Simulation summary

Crystal	Space group	Theory	Remark	net magnetization [μB/atom]
La2MnCrO6	P21/c	r²SCAN	-	0.00
Cs₂SnBi₂	P4₂/mcm, No. 132	HSE06	-	0.00
Gd6PdGa3	Amm2	r²SCAN	the magnetic order is undecided	4.80
Cr₂C	Pnnm, No. 58	PBE	-	0.00
SnO	Pca21	r²SCAN+rVV10	-	0.00
ScOBr	Pmmn, No. 59	r²SCAN+rVV10	-	0.00
CsNa₂Sb	Pmmn, No. 59	r²SCAN	-	0.00
CrSeCl	I41md	r²SCAN	-	1.00
KCuZnF₆	F4̄3m, No. 216	r²SCAN	-	0.00
AgNiCl₄	P2/m, No. 10	r²SCAN+rVV10	the magnetic order is undecided	0.00
La₄CoCd	F4̄3m, No. 216	r²SCAN	-	0.00
LiCa2Os3	R-3m	r²SCAN	-	0.00
LiMg2GaSe4	I-4	HSE06	-	0.00
Ba₂CrRuO₆	P6₃mc, No. 186	PBE+U	-	0.00
Ta3Si	I-4	r²SCAN	-	0.00
SrPd₂AuSb	P4/nmm, No. 129	r²SCAN	-	0.00
MnCrI5	P-1	r²SCAN+U+rVV10	-	1.14
CaLa₃C	Pm3̄m, No. 221	r²SCAN	-	0.21
Ti₃Pt₄Sb₄	R3m, No. 160	r²SCAN	the magnetic order is undecided	0.08
CsLaCu2Se4	Pc	r²SCAN+rVV10	-	0.00
Rb₃TaSe₄	R3c, No. 161	PBE	-	0.00
RbTl₂WO₃F₃	R3, No. 146	r²SCAN+rVV10	-	0.00
CeTa₂O₆	Pmma, No. 51	PBE	-	0.00
Mg2Be2TiN4	R-3m	r²SCAN	-	0.00